Crystal, Case, Theory, Remark, Result
gas-phase reaction WOCl2 → WOCl + Cl, -, a collision-limit estimate on CCSD(T)//PBE0-D3(BJ) with Lindemann falloff, not checked against measurements; a ground state's spin is unsure, "log k upper limit (base 10, k in s⁻¹) at 300 °C and 100 Pa N2 -26.4"
hafnon (HfSiO4), "N_O, charge +2, spin 1/2, about C1 symmetry, nucleus: Hf with 7 O at 2.01 to 2.46 Å and 1 N at 2.19 Å, 2.19 Å from the atom with the most spin", r2SCAN on HSE06 geometries, "a lower, rearranged state exists; the isotropic part lacks core polarization", ¹⁷⁷Hf isotropic hyperfine parameter a_iso -13.9 MHz; ¹⁷⁷Hf anisotropic hyperfine parameter b (A∥ = a + 2b) -0.57 MHz
the gas-phase dissociative ionization e⁻ + TiCp2Cl → TiCp2⁺ + Cl + 2 e⁻, -, ωB97M-V//ωB97X-D3(BJ), not checked against measurements, minimum energy thermochemically required for the reaction at 0 K 10.06 eV
single CH4 molecule on a suspended graphene membrane with a nanopore left by one missing six-membered ring and 6 nitrogen atoms replacing the rim carbons, -, r2SCAN+rVV10, "r2SCAN+rVV10 missed its lab check on the few such cases measured; one such state, which may not be the lowest", energy relative to the free gas (dissociated and chemisorbed) -0.68 eV